compound, system, method, remark, reverse barrier (from the adsorbed products) [eV]
"Si(100)-(2×1), with one Cl on each dimer atom", "etch step (*Si)GeCl3 + *Si-Cl → *Si-*Si + GeCl4(g), where the two that stay were already bonded before the step (GeCl4 leaving, with a neighbour's Cl; once the site has reacted with 2 Cl2; Ge in place of the reacting Si atom), 1.18 nm² cell", HSE06-D3(BJ)//r2SCAN+rVV10, r2SCAN+rVV10 missed its lab check on barriers; includes the strain of a crowded layer, 0.53